DD-PBE0 predicts that interstitial H in amorphous In-Sn-Zn oxide (In:Sn:Zn = 4:1:1) (Fermi level at the conduction band minimum, against ½H2) (remark: a learned potential made the glass; the activation energy is too high, to judge by measurements on In-Ga-Zn oxides) has a standard deviation over samples of the minimum E_form plus long-range migration barrier, charge state +1 of 0.14 eV.
HISS predicts that H interstitial in amorphous In-Sn-Zn-O (In:Sn:Zn = 1:1:1) (Fermi level at the conduction band minimum, against ½H2) (remark: a learned potential made the glass; the activation energy is too high, to judge by measurements on In-Ga-Zn oxides) has a standard deviation over samples of the minimum E_form plus long-range migration barrier, charge state +1 of 0.09 eV.
HISS gives V_O defect in amorphous In-Ga-Zn oxide, In/Ga/Zn = 2/1/1 (Fermi level at the conduction band minimum, against ½O2) (remark: a learned potential made the glass; not checked against measurements) a standard deviation over samples of the minimum E_form plus long-range migration barrier, charge state +2 of 0.26 eV.